Simulation summary

With transition-state theory on ωB97M-V//r2SCAN+rVV10, we obtain for the reaction [C6H5N]H* + Hf(NMe2)4 → [C6H5N]Hf(NMe2)3* + HNMe2 (Hf(NMe2)4 = tetrakis(dimethylamido)hafnium) at a full inhibitor layer of aniline (bound by aniline → C6H6N* + H*; 1.7 per nm²) on bare a-HfO₂ (10 Pa gas pressure, 1.19 nm² cell) (remark: not checked against measurements; one patch of a glass that a learned potential made; with estimated vibrations) a log10 of the net rate per site in s⁻¹, ignoring competing reactions (150 °C) of -12.9, a log10 of the net rate per site in s⁻¹, ignoring competing reactions (250 °C) of -9.0 and a log10 of the net rate per site in s⁻¹, ignoring competing reactions (350 °C) of -8.4.